DFT results

Ga2PtNiMo12 [No. 202] / SevenNet-0 (machine-learned potential) / bulk modulus 255 GPa
ZrNb2WN4 [P3m1] / GGA-PBEsol (remark: without LO-TO splitting) / highest zone-center phonon 651 cm-1
Ni2CaSiAs [No. 107], Ga on the As site, 1 in 5 / r2SCAN+SOC / density of states within about 0.4 eV of the Fermi level 0.582 states/eV per atom
Cd7NaO8 [No. 69], close pair / LDA / density of states within about 0.4 eV of the Fermi level 0.530 states/eV per atom
Sn2Al3PtCa3(10-10) [No. 189], 6.3 Å film / LDA / work function 3.73 eV
AlWNbTi [No. 216], neutral Ti on the W site, 32-atom cell, from the pure elements / PET-OMAD-S (machine-learned potential) / formation energy 0.27 eV
WZrN [No. 129] / r²SCAN / lattice constant a 3.010 Å / lattice constant c 9.585 Å
InAl5P3As3 [P3m1], neutral In-on-Al antisite (site 3 of 5), 36-atom cell / r²SCAN / mean outward shift of the defect site's first shell of neighbours 0.108 Å / largest shift of a host atom 0.135 Å